Computed values

formula, symmetry, system, theory, remark, result, measured
Mg3In7Te8, "R-3m, rhombohedral", -, r2SCAN+rVV10, -, enthalpy of formation -0.50 eV per atom, -
tau1-Fe3Al3Si2, -, -, DFT (r2SCAN), -, enthalpy of formation -0.24 eV per atom, -
Sr7NiSn8O24, "Pm, monoclinic", -, r2SCANh, -, computed electronic band gap 3.05 eV, -
Mg2B3, "R-3m, rhombohedral", "(0001) facet, slab: large", DFT (r2SCAN), -, meta-GGA (r2SCAN) adsorption energy for *H -0.25 eV; adsorption energy of CH3 calculated with the r²SCAN functional 0.68 eV; ΔE(H*) − ΔE(CH3*) computed with r2SCAN -0.93 eV, -
black dioptase (copper metasilicate), -, -, DFT (r2SCAN), -, magnetic moment 0.00 μ_B/atom, -
BiScO4, "P2/c, monoclinic", (1 0 1) facet, r2SCAN+rVV10, about 1.5 eV less on a face of like energy, ionisation energy I at the semilocal level 7.16 eV; depth of the conduction band minimum below the vacuum level in semilocal DFT 5.29 eV, -
Nb2PtTe6, "C2/m, monoclinic", -, r2SCAN+D4, -, volume 27.7 A^3/atom, -
tribarium silicate, "I4/mcm, tetragonal", -, hybrid DFT (HSE06), -, computed electronic band gap 4.97 eV, -
Hf2ZnN, "Cmcm, orthorhombic", (1 5 0) facet, DFT (r2SCAN), -, work function Φ 3.55 eV, -
Mn3FeGe2, Ibam, -, DFT (r2SCAN), -, enthalpy of formation -0.16 eV per atom, -
rhodium, -, (3 3 1) facet, DFT (r2SCAN), -, E_surf 2.59 J m-2, -
HgGa2S3Br2, Amm2, -, r2SCAN+rVV10, -, computed electronic band gap 1.77 eV, -
thallium(I) trithiocarbonate, "C2/c, monoclinic", (1 0 0) facet, r2SCAN+rVV10, -, E_surf 0.23 J m-2, -
K4MgWN4, "I222, orthorhombic", -, "r2SCAN, with faces that a learned potential relaxed and DFT didn't", -, E_form of a 5 nm particle from MLFF-relaxed slabs not re-relaxed in DFT -0.425 eV per atom, -
NaBa2BiTe, "P4/nmm, tetragonal", -, r2SCAN+rVV10, -, shear modulus μ 17 GPa; modulus of elasticity 43 GPa, -
La2Zr3Ru2SnTe, "P4/nmm, tetragonal", -, DFT (r2SCAN), -, volume 25.2 A^3/atom, -
SnPO4, "P21/c, monoclinic", -, DFT (r2SCAN), -, volume 13.4 A^3/atom, -
Nb11RuSi24, C222, -, DFT (PBEsol), -, volume 14.2 A^3/atom, -
tetragonal perovskite lead titanate, -, -, r2SCAN+rVV10, -, enthalpy of formation -2.60 eV per atom, "formation enthalpy = -2.4847 eV/atom (macedonite, 298.15 K)"
Y2HfN3, Immm, -, DFT (r2SCAN), -, theoretical density 8.22 g/cm³; E_hull (compound itself excluded from the hull) 22 meV per atom; cohesive energy Ec 6.79 eV per atom; density of states at the Fermi level 0.18 per eV per atom, -
Zn9Ge8Ta2O30, "R-3, rhombohedral", -, DFT (r2SCAN), -, enthalpy of formation -1.92 eV per atom, -
EuAg3MgIr3(SO4)8, "C2/m, monoclinic", -, DFT (r2SCAN), -, computed electronic band gap 0.08 eV, -
CaTiN2, "I-42d, tetragonal", -, DFT (r2SCAN), -, theoretical density 3.37 g/cm³; E_hull (compound itself excluded from the hull) 80 meV per atom; cohesive energy Ec 5.65 eV per atom, -
TiNbCN, "P4/mmm, tetragonal", -, DFT (r2SCAN), -, enthalpy of formation -1.23 eV per atom, -
Sr2PN3, Cmce, -, r2SCAN+rVV10, -, bulk elastic modulus 116 GPa, -
Ba4Tb8Rh14Ir9, "P2/m, monoclinic", -, DFT (r2SCAN), -, shear modulus μ 42 GPa; modulus of elasticity 114 GPa, -
Cu(N2)(AsF6), "P21/c, monoclinic", -, r2SCAN+rVV10, -, enthalpy of formation -1.69 eV per atom, -
LiCo3GeO8, R-3m, -, DFT (r2SCAN), -, theoretical density 4.84 g/cm³; E_hull (compound itself excluded from the hull) 63 meV per atom; cohesive energy Ec 4.70 eV per atom; density of states at the Fermi level 0.22 per eV per atom, -
CaPdGe3, "Pm-3n, cubic", (1 0 0) facet, DFT (r2SCAN), -, E_surf 0.66 J m-2, -
Na8GdGa5Ge6O24(BH4)2, "P-4, tetragonal", -, PBE0, -, volume 14.5 A^3/atom, -
SrHf2N3, "P-3m1, trigonal", -, DFT (r2SCAN), -, magnetic moment 0.00 μ_B/atom, -
CsTaWN4, "R-3m, rhombohedral", -, r2SCAN+rVV10, -, theoretical density 6.05 g/cm³; E_hull (compound itself excluded from the hull) 46 meV per atom; cohesive energy Ec 6.11 eV per atom, -